Computed values

## pristine (001) facet of m-HfO2, surface Hf atom (bonded to 6 O, and to F of the adsorbate; 1.1 Å below the adsorbate-free surface's top heavy atom) beside reacted BF3 (split into BF2 (on Hf and O) and F (on Hf)), surface coverage 0.95 nm⁻²
r2SCAN ΔSCF on r2SCAN+rVV10 geometries results
remark: its lab check passed, but had no case like this; the surface is metastable, as it has a lower form; its calibration, in a metal, may not carry over; other products may be lower; less sure for a transition metal in a compound
Hf 4f7/2 BE (vs. E_vac of the adsorbate-free surface, one-point calibration to experiment): 22.14 eV